DFT results

C17H10BrNO3 (space group #2) was studied in r2SCAN+rVV10, where its enthalpy of formation equals -0.09 eV atom⁻¹.
Rb2YNpSe4 (space group #10) was studied in r2SCAN+rVV10, where its enthalpy of formation equals -1.92 eV atom⁻¹.
YIrGa6 (space group #123) was studied in r²SCAN, where its enthalpy of formation equals -0.48 eV atom⁻¹.
Within r2SCAN+U, Mg30NbVO32 (space group P4/mmm) is found to have an enthalpy of formation of -2.95 eV atom⁻¹.
Fr2TlAuCl6 (space group Fm-3m) was studied in r2SCAN+rVV10, where its enthalpy of formation equals -1.41 eV atom⁻¹.
NaCuCl4 (space group #14) was studied in r2SCAN+rVV10, where its enthalpy of formation equals -1.10 eV atom⁻¹.
Within r²SCAN, U3B2C4 (space group Immm) is found to have an enthalpy of formation of -0.44 eV atom⁻¹.
Within r²SCAN, SrY(BO3)2 (space group #148) is found to have an enthalpy of formation of -2.94 eV atom⁻¹.
Rb3Pm2DyTe6 (space group #12) was studied in r2SCAN+rVV10, where its enthalpy of formation equals -1.66 eV atom⁻¹.
Within r²SCAN, Hf4TaC5 (space group #87) is found to have an enthalpy of formation of -1.04 eV atom⁻¹.
Within r²SCAN, Ag2AuF3 (space group #12) is found to have an enthalpy of formation of -1.00 eV atom⁻¹.
Ba3Pu2O7 (space group #12) was studied in r2SCAN+U, where its enthalpy of formation equals -3.27 eV atom⁻¹.
C8H10FN3O5 (space group #4) was studied in r2SCAN+rVV10, where its enthalpy of formation equals -0.47 eV atom⁻¹.
Within r2SCAN+rVV10, C11H7ClFN3O (space group #2) is found to have an enthalpy of formation of -0.14 eV atom⁻¹.
Within r²SCAN, MoRhIr2 (space group #40) is found to have an enthalpy of formation of -0.34 eV atom⁻¹.
Ti3CuZn2 (space group #123) was studied in r²SCAN, where its enthalpy of formation equals -0.20 eV atom⁻¹.
C8H4Br2O2 (space group #15) was studied in r2SCAN+rVV10, where its enthalpy of formation equals -0.05 eV atom⁻¹.
Within r²SCAN, Ba6CuAu3 (space group #11) is found to have an enthalpy of formation of -0.44 eV atom⁻¹.
BaLaSi2 (space group Cmcm) was studied in r²SCAN, where its enthalpy of formation equals -0.69 eV atom⁻¹.
Within r2SCAN+rVV10, Ga2PoSe4 (space group I4/m) is found to have an enthalpy of formation of -0.55 eV atom⁻¹.
Tl2NbCl6 (space group #139) was studied in r2SCAN+rVV10, where its enthalpy of formation equals -1.49 eV atom⁻¹.
Within r²SCAN, VNiIr2 (space group #123) is found to have an enthalpy of formation of -0.41 eV atom⁻¹.
Within r²SCAN, Na2LiPt2O6 (space group C2/m) is found to have an enthalpy of formation of -1.22 eV atom⁻¹.
Ni3Si4 (space group #12) was studied in r²SCAN, where its enthalpy of formation equals -0.36 eV atom⁻¹.
La8NiAl2 (space group #12) was studied in r²SCAN, where its enthalpy of formation equals -0.23 eV atom⁻¹.
BaLaPd4Sn2 (space group #187) was studied in r²SCAN, where its enthalpy of formation equals -0.79 eV atom⁻¹.
Y12Ni5Ga (space group #71) was studied in r²SCAN, where its enthalpy of formation equals -0.30 eV atom⁻¹.
Within r²SCAN, CoIr3Ga4 (space group #139) is found to have an enthalpy of formation of -0.39 eV atom⁻¹.
CaMg2Rh2 (space group #127) was studied in r²SCAN, where its enthalpy of formation equals -0.36 eV atom⁻¹.
Within r²SCAN, Na5LuW4O16 (space group #88) is found to have an enthalpy of formation of -2.52 eV atom⁻¹.
NaZrO(PO4) (space group #15) was studied in r²SCAN, where its enthalpy of formation equals -2.94 eV atom⁻¹.
Within r²SCAN, Ni4PtIn (space group #216) is found to have an enthalpy of formation of -0.07 eV atom⁻¹.